DFT results

tetragonal CoPt2Si6 [I4/mmm, no. 139], shear strain of +6.75% between the [100] and [001] directions | DFT-PBEsol | electronic density of states near the Fermi level (within about 0.2 eV): 0.181 states/eV per atom | energy difference ΔE with respect to the unstrained lattice: 11.79 meV per atom | stress in shear: 3.787 GPa